{"formula": "Ge2O3", "sg": "R-3, No. 148", "xc": "DFT-r2SCAN", "remark": "doubtful: it includes the strain energy of another functional's geometry", "formation energy [eV/atom]": -1.59}
{"formula": "ordered Na0.5Li1.5Se", "sg": "P-4m2, No. 115", "xc": "DFT-PBEsol", "formation energy [eV/atom]": -1.16}
{"formula": "BiOI", "sg": "C2/m", "xc": "r2SCAN+D3(BJ)", "formation energy [eV/atom]": -1.09}
{"formula": "Sr4PbSe5", "sg": "I4/m", "xc": "rev-vdW-DF2", "formation energy [eV/atom]": -1.84}
{"formula": "Ti2N2O", "sg": "Cmc21, No. 36", "xc": "OFR2", "formation energy [eV/atom]": -1.99}
{"formula": "Mg2NF", "sg": "I41/amd", "xc": "SCAN", "remark": "doubtful: it includes the strain energy of another functional's geometry", "formation energy [eV/atom]": -2.09}
{"formula": "Ti3Mo", "sg": "P4/nmm, No. 129", "xc": "DFT-HSE06", "formation energy [eV/atom]": 0.04}
{"formula": "CaNiCu2", "sg": "R3m, No. 160", "xc": "SCAN", "remark": "doubtful: it includes the strain energy of another functional's geometry", "formation energy [eV/atom]": -0.08}
{"formula": "Ta2NbAu6", "sg": "R-3m, No. 166", "xc": "BEEF-vdW", "formation energy [eV/atom]": 0.02}
{"formula": "Sr2H3Br", "sg": "P-3m1, No. 164", "xc": "DFT-PBEsol", "formation energy [eV/atom]": -1.06}
{"formula": "Bi3SbO2S4", "sg": "Cm, No. 8", "xc": "DFT-r2SCAN", "formation energy [eV/atom]": -0.70}
{"formula": "Ca2PtB", "sg": "R3m, No. 160", "xc": "RPA@r2SCAN", "formation energy [eV/atom]": -0.38}